crystal; space group; system; observed; functional; remark; computed bandgap [eV]
tetragonal calcium titanate; -; -; CaTiO3 (orthorhombic, Pnma): band gap 3.6 eV; HSE06 hybrid DFT; -; 3.82
CaGeSe₂; Fd3̄m, #227; -; -; DD-PBE0; -; 2.26
NbW2Mo4; C2/m; at 4 GPa; -; DFT (PBEsol); -; 0.00
Na2Se5; C2/m; +2.25% shear strain between [001] and [010]; -; LDA+SOC; -; 0.24
GeClF₃; Cmc2₁, #36; external pressure of 3 GPa; -; DFT-LDA; -; 3.78
K₂MnGeF₆; R3̄, #148; +2% equibiaxial strain in (0001); -; evGW0@r2SCAN; -; 5.59
LaFe4Al8; I4/mmm; no spin; -; r2SCAN meta-GGA; -; 0.00
Ga₄Al₂PSb₅; P3m1, #156; +2.25% uniaxial deformation along [11̄00], cell otherwise fixed; -; DFT-LDA; -; 0.00
niobium pentafluoride; P4/n, #85; -; -; HSE06+D3; -; 7.18
CdSb₄Te₇; P3̄m1, #164; at the lattice parameters of MgSb₄Te₇; -; HSE06 hybrid DFT; -; 0.44
ZrSnPt₂Se₈; C2/m, #12; -; -; PBE0; -; 1.76
NbMoTe₄; Amm2, #38; -; -; vdW-DF-C09; -; 0.00
Zr₅VC₆; C2/m, #12; -2.25% equibiaxial strain in (001); -; MS-PBEl; -; 0.00
TaV₃Cu₂; P1̄, #2; -; -; DFT-LDA; -; 0.00
carbon diselenide; P4₂/mnm, #136; external pressure of 0.5 GPa; -; B1WC; -; 3.13
Co₃Ga; Fm3̄m, #225; -; -; BEEF-vdW; -; 0.00
Zr₂Ta₅; I4/mmm, #139; at the lattice parameters of Ti₂Ta₅; -; r2SCAN meta-GGA; -; 0.00
Bi2Se3; P31c; -; Bi2Se3 (R-3m): band gap 0.3 eV (298 K); revM06; -; 2.53
Y₂SeO₆; I4̄2m, #121; -2% equibiaxial strain in (110); -; TPSSh; -; 4.85
Ag2NiGeSe4; I-4; spins alternating (110) planes; -; HISS; doubtful; 1.64
ordered TiTaSe₃.₅Te₀.₅; Pm, #6; -3% equibiaxial strain in (001); -; rev-vdW-DF2; -; 0.00
Zr₂SnS₄Te₂; Cm, #8; -; -; r2SCAN meta-GGA; -; 0.00
Ti3Ru2Cu; P4/mmm; +2.4% uniaxial strain along [001]; -; DFT (PBEsol); -; 0.00
CuMnO₂; P1̄, #2; -; -; HSE06 hybrid DFT; -; 2.05
In₄BN₄As; R3m, #160; -; -; HSE06 hybrid DFT; -; 0.00
KLiCdO₂; C2/m, #12; -; -; DFT-LDA; -; 1.31
A15 Mo3Pt; Pm-3n; -1% biaxial strain in the (001) plane; unstrained Mo3Pt (A15, Pm-3n): band gap 0 eV (a metal, no gap); r2SCAN meta-GGA; -; 0.00
Pt₂NiSi₂; P3m1, #156; -; -; r2SCAN meta-GGA; -; 0.00
VMoB₃; Cmcm, #63; -; -; HSE06 hybrid DFT; -; 0.00
Sb₃Al₂N₃P₂; Cm, #8; -; -; HSE06 hybrid DFT; -; 0.66
KSrSb; P4/nmm, #129; -; -; HSE06 hybrid DFT; -; 1.79
Cd₃Mg₃S₂Se₄; P3m1, #156; -; -; CAM-B3LYP; -; 4.88